DFT results

r²SCAN run on wurtzite gallium(III) nitride, defect pair of F incorporated on the N sublattice and As incorporated on the N sublattice, μ_tot(q = +1) = 1 μB, μ_tot(q = 0) = 0 μB (remark: one charge is never the lowest (negative U); from an extrapolated curve; such barriers missed their lab check, and real ones can be far lower) finished: classical capture barrier from the configuration-coordinate curves (hole capture at charge 0) = 0.12 eV